Simulation summary

| Compound | Space group | System | Functional | Result |
|---|---|---|---|---|
| Sc3B4Se | P-6m2, hexagonal | - | PBEsol | volume 11.9 Å³/atom |
| CaN4 | Pnma | wavelength: 532, thickness: 10 | PBEsol | least plasma energy over polarisations 2.02 eV; ratio of the second-greatest to the greatest of the three principal plasma energies 0.89; width of the clear window above the lowest plasmon 1.65 eV; reflectance at 532 nm 59 %; plasmonic quality −ε1/ε2 at 532 nm 1.52; lightness L* 81 |
| OsFeSi4 | Cmce, orthorhombic | - | r²SCAN | shear modulus 134 GPa; Young's modulus 331 GPa |
| Fe2BiGdO6 | R3, rhombohedral | - | HSE06, on the structure from r2SCAN, of the electrons alone, at long wavelengths | birefringence in HSE06 0.121; refractive index in HSE06 2.403 |